| Formula | System | Theory | Hole mass (harmonic mean over directions) [m_e] | Energy relative to the unstrained cell [meV/atom] | Mean in-plane stress, positive in tension [N/m] |
|---|---|---|---|---|---|
| Sn3SSe5 | sheet, +2% biaxial strain in its plane | r²SCAN | 0.410 | 8.741 | 1.585 |